DFT results

crystal  symmetry  case  experiment  theory  remark  result
Br6Pb2Sn  #166  -  -  DD-r²SCANH  -  calculated largest energy gap near the Fermi level 3.518 eV; calculated energy gap between occupied and unoccupied states 3.518 eV
CdPb2S2Se  #1  tellurium on the selenium site, 1 in 5  -  revPBE0+SOC  doubtful: it relaxed to a cell whose proportions differ from the given one's by over 8%  calculated largest energy gap near the Fermi level 2.177 eV; calculated energy gap between occupied and unoccupied states 2.177 eV
AgCd2InS4  I-42m  -  -  HSE03  -  calculated largest energy gap near the Fermi level 1.571 eV; calculated energy gap between occupied and unoccupied states 1.571 eV
wolframite InTaO4  P2/c  -  -  HISS  -  calculated largest energy gap near the Fermi level 6.229 eV; calculated energy gap between occupied and unoccupied states 6.229 eV
chalcopyrite CdSnAs2  I-42d  -  band gap 0.26 eV (chalcopyrite)  PBE0  -  calculated largest energy gap near the Fermi level 0.744 eV; calculated energy gap between occupied and unoccupied states 0.744 eV
ullmannite-type IrSbSe  -  bismuth on the antimony site, 1 in 8  -  GW (G₀W₀@r²SCAN)  -  calculated largest energy gap near the Fermi level 1.550 eV; calculated energy gap between occupied and unoccupied states 1.550 eV
CaLa2O6Ru  #14  tin on the calcium site, 1 in 4  -  r²SCANh  -  calculated largest energy gap near the Fermi level 1.159 eV; calculated energy gap between occupied and unoccupied states 1.159 eV; net magnetic moment of the simulation cell (spin only) 6 μB; maximum local spin moment 1.301 μB
O6PbSc2Zr  #146  neutral lead self-interstitial, 30-atom cell  -  r²SCAN+rVV10  -  calculated largest energy gap near the Fermi level 0.807 eV; calculated energy gap between occupied and unoccupied states 0.366 eV